Computed values

[LAK] KBaP [F-43m]: formation energy from the elements = -0.86 eV/atom
[WC] zinc tin trioxide [Amm2, #38]: formation energy from the elements = -1.34 eV/atom
[HSE] magnesium hexafluorogermanate [P-31c, #163] (remark: doubtful: it includes the strain energy of another functional's geometry): formation energy from the elements = -3.01 eV/atom
[optB88-vdW] TaNbCo3Ni3 [Amm2, #38] (remark: doubtful: it includes the strain energy of another functional's geometry): formation energy from the elements = -0.30 eV/atom
[DFT-LDA] ferric antimonate [I4_1md, #109] (remark: doubtful: it includes the strain energy of another functional's geometry): formation energy from the elements = -1.51 eV/atom
[r²SCAN] Pb2CaNBi [P4/mmm]: formation energy from the elements = -0.18 eV/atom
[r²SCAN+rVV10] HfTaNbWSi2 [Ama2, #40] (remark: doubtful: it includes the strain energy of another functional's geometry): formation energy from the elements = -0.54 eV/atom
[r²SCAN] ErLi2Au3 [P4/mmm, #123] (remark: not the ground state): formation energy from the elements = -0.70 eV/atom
[MS0] TiNbSb [I4/mmm, #139]: formation energy from the elements = -0.45 eV/atom
[HSE] Zr6AlGaP [P-6, #174]: formation energy from the elements = -0.76 eV/atom
[r²SCAN+rVV10] SrLaCd2Si2 [Pmma, #51] (remark: doubtful: it includes the strain energy of another functional's geometry): formation energy from the elements = -0.48 eV/atom
[DFT-LDA] AlGeTe3 [P-31m, #162] (remark: doubtful: it includes the strain energy of another functional's geometry): formation energy from the elements = -0.22 eV/atom
[r²SCAN] SrCu6As2 [P4/mmm, #123]: formation energy from the elements = -0.32 eV/atom
[GGA-PBEsol] Hf3Co2Ti2Si5 [Pmm2]: formation energy from the elements = -0.31 eV/atom
[WC] RuCoCu2Al6 [P3m1, #156] (remark: doubtful: it includes the strain energy of another functional's geometry): formation energy from the elements = -0.41 eV/atom
[HSE] dizirconium silicide [I4/mcm, #140] (remark: doubtful: it includes the strain energy of another functional's geometry): formation energy from the elements = -0.87 eV/atom; vs experimental value: formation enthalpy = -0.724 eV/atom (298 K)
[r²SCAN] Be2NiPdO6 [R3, #146]: formation energy from the elements = -1.42 eV/atom
[r²SCAN+rVV10] Mn2CAs2O2 [C2/m, #12] (remark: doubtful: it includes the strain energy of another functional's geometry): formation energy from the elements = -0.57 eV/atom
[PET-OMat-S (machine-learned potential)] VCuCd2 [P4/mmm, #123] (remark: not the ground state): formation energy from the elements = 0.29 eV/atom
[r²SCAN] Zr6Pb2O [P-3m1, #164] (remark: doubtful: it includes the strain energy of another functional's geometry): formation energy from the elements = -0.84 eV/atom
[rev-vdW-DF2] Ti4PbSiN2 [P2/m, #10] (remark: doubtful: it includes the strain energy of another functional's geometry): formation energy from the elements = -1.07 eV/atom
[MACE-MPA-0 (machine-learned potential)] Y3TaSe7 [Cmcm]: formation energy from the elements = -1.36 eV/atom
[r²SCAN] Rh2Al3 [P-3m1, #164]: formation energy from the elements = -0.89 eV/atom
[r²SCAN+D3(BJ)] C10Cl4N4S4 [P21/c]: formation energy from the elements = 0.07 eV/atom
[HSE] MgHgZn2Se2S2 [Cm, #8]: formation energy from the elements = -0.88 eV/atom
[MACE-MPA-0 (machine-learned potential)] Fe14CoPt [I4/mmm, #139]: formation energy from the elements = -0.02 eV/atom
[r²SCAN+D3(BJ)] TiPt2Se6 [C2/m, #12]: formation energy from the elements = -0.68 eV/atom
[r²SCAN+D3(BJ)] CH7Ga3O [P-1, #2]: formation energy from the elements = 0.09 eV/atom
[r²SCAN] SnAl2GeP4 [Fmm2, #42]: formation energy from the elements = -0.22 eV/atom
[HSE] Nb3P4 [Immm, #71]: formation energy from the elements = -0.34 eV/atom
[r²SCAN] CoNiRhSe4 [Cm, #8]: formation energy from the elements = -0.34 eV/atom
[GGA-PBEsol] Be2GeSiAs4 [I-4, #82]: formation energy from the elements = -0.18 eV/atom